Compound & Space group & Functional & Sommerfeld constant γ from r2SCAN [mJ/(mol K²)] \\
\hline
Nb3Te2 & I4/mmm & r2SCAN with the coupling to phonons & 8.50 \\
HfTiN2 & R-3m & r2SCAN with the coupling to phonons & 6.57 \\
Pd$_{3}$B & Pnma, #62 & r2SCAN with the coupling to phonons & 4.22 \\
TiAsTe & Immm, #71 & r2SCAN with the coupling to phonons & 0.81 \\
V$_{2}$Sc$_{2}$C$_{3}$ & C2/m, #12 & r2SCAN with the coupling to phonons & 10.79 \\
ZrTi2Ga4 & I4/mmm & r2SCAN with the coupling to phonons & 14.25 \\
Ca3Ni7B2 & R-3m & r2SCAN with the coupling to phonons & 6.70 \\
TaHfC$_{2}$ & R-3m, #166 & r2SCAN with the coupling to phonons & 3.95 \\
PtPdNb$_{6}$ & Pm-3, #200 & r2SCAN with the coupling to phonons & 33.37 \\
YCoGa3Ge & I4mm & r2SCAN with the coupling to phonons & 4.86 \\